Calculated properties

LaAg2SnGe (space group I4mm)
functional: r2SCAN
unscreened plasma energy of free electrons: 4.03 eV
least unscreened plasma energy over polarisations: 3.67 eV
lowest plasmon: 12.23 eV
interband onset: 0.33 eV
sunlight absorbed by an opaque piece: 46 %
daylight through a 10 nm film: 26 %

Ba2CaIn3Sn4 (space group P-4m2)
functional: r2SCAN
states at Fermi level with spin-orbit coupling: 0.49 per eV per atom

Ti5NbBi2 (space group P-4m2)
functional: r2SCAN
volume: 18.8 Å³/atom

HfNiRhIn (space group F-43m)
functional: r2SCAN
shear modulus: 56.0 GPa
Young's modulus: 152 GPa
Poisson ratio: 0.35
density: 11.8 g/cm³
hydrostatic bulk modulus: 173 GPa
universal anisotropy index: 1.2

BeSiAsP (space group I212121)
functional: r2SCAN
bulk over shear modulus: 1.31
longitudinal sound speed: 7.43 km/s
transverse sound speed: 4.57 km/s
mean sound speed: 5.05 km/s
Debye temperature: 576 K
minimum lattice thermal conductivity: 1.4 W/(m K)

TlAg2MnBr6 (space group R3)
functional: r2SCAN+U+rVV10
calculated band gap with spin-orbit coupling: 0.00 eV

YFe4As12 (space group Im-3)
functional: r2SCAN
electrons per atom (filled shells, Y 4d): 2.1
electrons per atom (filled shells, Fe 3d): 7.0
band centre from the Fermi level (filled shells, Fe 3d): -1.45 eV
electrons per atom (filled shells, As 4s): 1.7
band centre from the Fermi level (filled shells, As 4s): -10.87 eV
electrons per atom (filled shells, As 4p): 3.4

Fe3Ni (space group P4/mmm)
functional: r2SCAN
nearest neighbours (Fe–Fe): 2.50 Å
nearest neighbours (Ni–Ni): 2.50 Å

KAsClF3 (space group P-1)
functional: HSE06
calculated least direct gap: 5.89 eV
calculated band gap with spin-orbit coupling: 5.76 eV

CaHf15O31 (space group P1)
functional: r2SCAN shifted to the HSE06 gap
onset of direct absorption at 1 per μm: 5.19 eV
calculated onset above band gap: 0.19 eV
onset of direct absorption at 10 per μm: 6.47 eV
direct absorption at 589 nm: 0.00 per μm
efficiency of an ideal solar cell 0.5 μm thick by direct absorption: 0.0 %

C13H17NO4S (space group P21)
functional: r2SCAN+rVV10
volume: 9.0 Å³/atom

Rb3CuBr5 (space group Ibam)
functional: r2SCAN+rVV10
calculated least direct gap: 0.40 eV